First-principles data

Formula; Case; Method; Remark; d_min(S_ads-Zr_surf) [Å]; Largest-magnitude change in S-H bond length on adsorption (signed) [Å]
H2S(ads) on surface-fluorinated monoclinic-phase ZrO2(-111) with 18.0 F per 100 Å²; coverage 0.75 per nm², intact; r²SCAN+rVV10; "the surface is metastable, as it has a lower form; a bond of the surface opens"; 2.97; 0.005